[DFT-HSE06] K2CdSnS4 [C2], (100) surface, 17.7 Å film: ionization energy = 6.4 eV
[optB86b-vdW] Sc6IrAg5 [Cmmm, No. 65] (remark: doubtful: it includes the strain energy of another functional's geometry): energy of formation = -0.4 eV/atom
[MS0] SrRh6Sn3As [P-6m2]: density of states within about 0.4 eV of the Fermi level = 0.446 states/eV per atom
[rVV10] W2Mo3S2Se8 [Cm, No. 8], sheet, 2 layers (remark: doubtful): ionization energy = 5.2 eV